Simulation summary

formula; space group; system; method; result
Fe3RuY2(11-23) slab; R-3m; -; r²SCAN; work function 3.4 eV
HfNbO4; I4_1md; -; r²SCAN; average volume per atom 12 Å³/atom
CsGe2Te3Tl; P2_13; -; r2SCAN+rVV10; average volume per atom 38 Å³/atom
CaNb2O4; Pbcm; -; r²SCAN; "calculated density 5.47 g/cm^3; formation energy ΔEcp relative to the most competing phases 17 meV/atom; cohesive energy per atom 6.67 eV/atom"
B2GeMn5; I4/mcm; double counting: fixed, bands: pbesol, kelvin: 600; PBEsol+DMFT at 600 K with a fixed double counting; "spectral weight on magnetic ions normalised to the total at the poorer edge of the DMFT energy gap, assigned 0 if there is no gap or a broad band sets it 0.00 %; average long-lived magnetic moment of the Mn atoms from DMFT 1.61 μ_B"
Ge2Sc3; P4/mbm; -; r²SCAN; "calculated density 4.65 g/cm^3; formation energy ΔEcp relative to the most competing phases 84 meV/atom; cohesive energy per atom 4.81 eV/atom; N(EF) 0.86 per eV per atom"
Fe2Ni; I4/mmm; -; r²SCAN; net spin moment 2.2 μ_B/atom
Na2O6OsSn; C2/m; -; r²SCAN; "calculated density 6.31 g/cm^3; formation energy ΔEcp relative to the most competing phases 79 meV/atom; cohesive energy per atom 4.61 eV/atom; N(EF) 0.12 per eV per atom"
MgO6Sc2Zr; R3; -; diffusion Monte Carlo on cohesion (with LDA's fixed nodes); DMC cohesive energy 6.81 eV/atom
Ca3O5Sr2; C2/m; -; r²SCAN; average volume per atom 15 Å³/atom
Bi2MoO5; Pca2_1; -; r2SCAN+rVV10; calculated bandgap energy 0.0 eV
AuNbS2; R-3m; no spin; r2SCAN+rVV10; "calculated density 7.94 g/cm^3; cohesive energy per atom 5.02 eV/atom; N(EF) 0.378 per eV per atom"
iron oxyfluoride (FeOF); P6_3/mmc; -; r2SCAN+U; "shear modulus of elasticity 49 GPa; Young's modulus E 133 GPa"
OS3Sn2; P-1; -; r2SCAN+rVV10; net spin moment 0.0 μ_B/atom
GaInO5Ti; Pnma; -; r2SCAN+U; average volume per atom 11 Å³/atom
O6ScY3; R-3; -; HSE; "calculated minimum direct band gap 6.22 eV; calculated band gap with SOC 6.20 eV"